Calculated properties

At the PET-OMAD-S (machine-learned potential) level, ZrTiTa2W2 (space group Pmma, #51) (superlattice period 1 + 1) shows a compression modulus of 186 GPa.

According to PBE+D3(BJ), a sheet of InGaSTe (two layers, turned 180°, S over Ga) (remark: doubtful) has an E_vac − E_CBM of 3.71 eV.

At the MACE-MPA-0+D3(BJ) (machine-learned potential) level, CuAu-ordered AIS shows a formation energy per atom of -0.47 eV per atom.

At the HSE06 level, LaYBr3Cl3 (space group P-6) (1 + 1 superlattice) shows a calculated electronic band gap of 4.72 eV.